Simulation summary

rev-vdW-DF2 gives atomic sulfur on the bare Ru(0001) surface (coverage 0.99 per nm²) a shortest bond from adsorbate S to surface Ru of 2.31 Å.
vdW-DF2 predicts that ethanethiol adsorbed on clean RuAl(110) (coverage 1.00 per nm², intact) (remark: at best metastable, as a reacted form is lower in r2SCAN+rVV10) has a shortest bond from adsorbate S to surface Ru of 2.45 Å.